formula; symmetry; case; method; result
Cu2GeSTe2; Imm2; -; HSE06; cell volume per atom 24.0 Å3/atom
monoclinic C2H4O2SSe; Pc; uniaxial strain ∥ [010]: -1%; HSE06+BSE; "lowest direct exciton binding energy 1.966 eV; n_BSE(589 nm) 1.881"